First-principles data

1. zircon-type ZrSiO4, Y dopant on a Zr site (Y_Zr), charge -1, atom: O with 1 Si at 1.61 Å, 1 Zr at 2.19 Å and 1 Y at 2.23 Å, 2.2 Å from the defect: r2SCAN meta-GGA ground-state Bader charge of O -1.51 e, Bader charge difference Δq of O (defective minus pristine crystal) -0.03 e
2. monoclinic HfO2 with a fluorinated (001) face carrying bridging fluorine at an areal density of 7.6 nm⁻², O atom (bonded to C, and to Hf of the surface; accepting an H bond from O) of intact adsorbed hexafluoroacetylacetone (enol), adsorption density 0.95 nm⁻²: r2SCAN on r2SCAN+rVV10 geometries (remark: one of several forms of this termination; the surface is metastable, as it has a lower form; at best metastable, as a reacted form is lower) Bader charge on O in the ground state -1.24 e, Bader charge of O with the core hole (hole charge included) -0.72 e, adsorbate Bader electron gain in the core-hole state (overstates charge transfer) 0.23
3. anatase TiO2(001) hydroxylated to 4.7 terminal OH groups/nm², surface O atom (bonded to Ti, and to Zr of the adsorbate; 0.5 Å below the adsorbate-free surface's top heavy atom) beside the adsorbed product of the step O-H* + ZrCl4 → O-ZrCl3* + HCl, adsorption density 0.78 nm⁻²: r2SCAN on r2SCAN+rVV10 geometries (remark: the real surface's full reconstruction is left out; the product may have lower forms) Bader charge on O in the ground state -1.15 e, Bader charge of O with the core hole (hole charge included) -0.72 e
4. magnesia, Li-vacancy pair (Li_Mg–V_O), charge +1, atom: O with 5 Mg at 2.03 to 2.13 Å and 1 Li at 2.15 Å, 2.1 Å from the defect: r2SCAN meta-GGA ground-state Bader charge of O -1.66 e, Bader charge difference Δq of O (defective minus pristine crystal) 0.01 e
5. α-quartz SiO2 (P3221), Hf on Si's site next to interstitial Li, charge +1, atom: O with 1 Si at 1.63 Å, 1 Hf at 1.97 Å and 1 Li at 1.98 Å, 2.0 Å from the defect: r2SCAN meta-GGA ground-state Bader charge of O -1.47 e, Bader charge difference Δq of O (defective minus pristine crystal) 0.15 e
6. bare Si(111), with adatoms and rest atoms (2×2), O atom (bonded to H and C; donating an H bond to O) of intact adsorbed acetylacetone (enol), adsorption density 0.65 nm⁻²: r2SCAN on r2SCAN+rVV10 geometries (remark: the real surface's full reconstruction is left out; at best metastable, as a reacted form is lower) Bader charge on O in the ground state -1.20 e, Bader charge of O with the core hole (hole charge included) -0.77 e, adsorbate Bader electron gain in the core-hole state (overstates charge transfer) 0.31
7. monoclinic ZrO2 (P21/c), C on O's site next to Mg on Zr's site, charge -2, on the O site with 3 Zr at 2.05 to 2.16 Å, atom: O with 2 Zr at 2.01 to 2.14 Å and 1 Mg at 2.06 Å, 2.1 Å from the defect: r2SCAN meta-GGA ground-state Bader charge of O -1.35 e, Bader charge difference Δq of O (defective minus pristine crystal) -0.05 e
8. hexagonal lanthana (#164), Y-O pair (Y_La–O_i), net charge 0, on the oxygen lattice site with 6 O–La bonds of 2.73 Å: r2SCAN meta-GGA q_Bader(O) for one atom 3.8 Å from the defect center -1.37 e, q_Bader(O) for one atom 4.2 Å from the defect center -1.37 e, q_Bader(O) for one atom 4.4 Å from the defect center -1.37 e, q_Bader(La) for one atom 4.6 Å from the defect center 2.09 e, q_Bader(O) for one atom 4.8 Å from the defect center -1.35 e, q_Bader(O) for one atom 4.9 Å from the defect center -1.37 e
9. clean bixbyite In2O3(111) surface, O atom (in HO2; bonded to O, and to 2 In of the surface) of reacted H2O2 (split into HO2 (on In) and H (on O)), adsorption density 0.56 nm⁻²: r2SCAN on r2SCAN+rVV10 geometries (remark: other products may be lower; less sure, as electrons probably drifted into a level that the hole pulls down) Bader charge of O with the core hole (hole charge included) -0.33 e, adsorbate Bader electron gain in the core-hole state (overstates charge transfer) 0.44
10. HZO (#7), Ti-H pair (Ti_Hf–H_i), polar orthorhombic phase, Hf and Zr in alternate (001) planes, charge +1, atom: O with 1 H at 0.97 Å, 1 Ti at 2.12 Å, 1 Hf at 2.29 Å and 1 Zr at 2.39 Å, 1.0 Å from the defect: r2SCAN meta-GGA ground-state Bader charge of O -1.33 e, Bader charge difference Δq of O (defective minus pristine crystal) -0.01 e
11. α-aluminum oxide, Ca-Hf pair (Ca_Al–Hf_Al), q = 0: r2SCAN meta-GGA q_Bader(O) averaged over 3 atoms 1.6 Å from the defect center -1.53 e, q_Bader(O) averaged over 3 atoms 2.8 Å from the defect center -1.62 e, q_Bader(Al) averaged over 2 atoms 2.9 Å from the defect center 2.51 e, q_Bader(O) averaged over 3 atoms 3.0 Å from the defect center -1.56 e, q_Bader(Al) averaged over 3 atoms 3.0 Å from the defect center 2.51 e, q_Bader(O) averaged over 2 atoms 4.6 Å from the defect center -1.67 e
12. 4H-silicon carbide, Be-O pair (Be_Si–O_i), 4H polytype, charge 0, on the Si site with 4 C at 1.89 to 1.90 Å, atom: O with 1 Be at 1.50 Å and 2 C at 1.58 Å, part of the defect: r2SCAN meta-GGA ground-state Bader charge of O -1.15 e